{"formula": "chalcopyrite InLiTe2", "sg": "I-42d, #122", "case": "+4.5% equibiaxial strain in (001)", "xc": "SevenNet-l3i5 (machine-learned potential)", "energy difference ΔE with respect to the unstrained lattice [meV per atom]": 11.10, "mean in-plane stress (negative in compression) [GPa]": 1.117}